| formula | system | method | MBO(Cl–Zn) for the additional bond between reactants 1 and 2 | sum of Hirshfeld charges on the atoms of the first reactant [e] |
|---|---|---|---|---|
| intermediate in the gas-phase formation of Zr(C2H5)2Cl2 and Zn(C2H5)Cl from Zr(C2H5)Cl3 and Zn(C2H5)2 via ligand exchange | singlet, with both the old and the new bonds, off the path | ωB97X-D3(BJ) | 0.38 | -0.18 |